r²SCAN gives a (110) slab of Pd₅MnMg₄ in P4/mmm (6.4 Å thick layer) (remark: not the ground state; doubtful) a N(E) within ~0.2 eV of EF of 0.470 states/eV per atom.

r²SCAN gives a (001) slab of Ir₂ZrSi in Cmcm (3.4 Å thick layer) a N(E) within ~0.2 eV of EF of 1.414 states/eV per atom.

SCAN+rVV10 gives a (110) slab of MoW₂Ta₃ in P4/mmm (6.8 Å thick layer) a N(E) within ~0.2 eV of EF of 0.939 states/eV per atom.

r2SCAN+D3(BJ) predicts that a (110) slab of ZnCa₄Sr₃ in P4/mmm (13.7 Å thick layer) has a N(E) within ~0.2 eV of EF of 1.096 states/eV per atom.